Computed values

rev-vdW-DF2 predicts that the elementary step SiH<sub>2</sub>I<sub>2</sub>* → SiHI<sub>2</sub>* + H* on the Si termination of tetragonal WSi<sub>2</sub>(112) at 5.6 nm⁻² I precoverage (simulation cell of 1.24 nm² in the surface plane) (remark: the layer has a lower arrangement that the search missed; the barrier may be too high, as the path starts above the reactants' lowest state; the surface itself rearranges; the layer rearranges into a higher form than its reference, and a lower one may exist; may include a further rebuilding of the surface; a lower path, on which other bonds change too, may exist) has a TS Si···H distance (bond cleavage) of 1.63 Å, an imaginary frequency of the transition state (magnitude, rigid slab) of 415 1/cm, a transition-state net Bader charge of the adsorbate of -0.31 e and a ΔE<sub>ZPE</sub>‡ for the forward reaction of -0.10 eV.